First-principles data

## m-ZrO2, N(O)-N(O) pair, charge -1, spin 1/2, on the O site with 4 Zr at a mean 2.21 Å and the O site with 4 Zr at a mean 2.21 Å, about Ci symmetry, nucleus: Zr with 5 O at 2.07 to 2.30 Å and 2 N at 2.12 to 2.26 Å, 2.12 Å from the atom with the most spin, mean of 2 alike
PBEsol on HSE06 geometries results
remark: this charge is never the stable one; the sign means little, as η is near 1
quadrupole interaction constant eQV_zz/h for zirconium-91: 30.5 MHz

## HfZrO4 (space group Pc), La on Hf's site next to Y on Zr's site, polar orthorhombic phase, Hf and Zr in alternate (001) planes, charge -1, spin 1/2, about C1 symmetry, nucleus: Zr with 7 O at 2.04 to 2.22 Å, 3.19 Å from the atom with the most spin
DD-PBE0 on HSE06 geometries results
remark: this charge is never the stable one; the defect's images may have set the spin's place
quadrupole interaction constant eQV_zz/h for zirconium-91: 19.0 MHz
N↑ − N↓ in the atom's Voronoi cell: -0.006 electrons

## ZrSiO4 (space group I41/amd), vacancy of Si, charge 0, spin 1, about C1 symmetry, nucleus: Zr with 8 O at 1.97 to 2.37 Å, 4.27 Å from the atom with the most spin
PBEsol on HSE06 geometries results
remark: a lower, rearranged state exists; the state is in doubt
quadrupole interaction constant eQV_zz/h for zirconium-91: -44.1 MHz
N↑ − N↓ in the atom's Voronoi cell: 0.005 electrons